First-principles data

Compound  Symmetry  Method  m_orb(V) for M ∥ c [μ_B]  Orbital contribution to the V magnetic moment with spins oriented along the a axis [μ_B]
tetragonal Ti₂VSb  P4₂/mmc  r²SCAN with spin–orbit coupling  -0.016  -0.020